r²SCAN with a full core hole gives an O atom (neighbours Ga at 1.82 Å (which has 4 O), Zn at 1.93 Å (5 O), In at 2.26 Å (6 O)) in non-crystalline InGaZnO4 formed by cooling at 3 kelvin per picosecond (quenched structure 2 without defects, reorganized into a lower-energy form, spectrum broadened by 1 eV, energy scale aligned using the measured ZnO peak) (remark: not checked against measurements; a learned potential made the glass) a peak cross-section of the O K-edge absorption (1st of 3 peaks) of 1.09 Mb, a peak cross-section of the O K-edge absorption (2nd of 3 peaks) of 0.69 Mb and a peak cross-section of the O K-edge absorption (3rd of 3 peaks) of 0.38 Mb.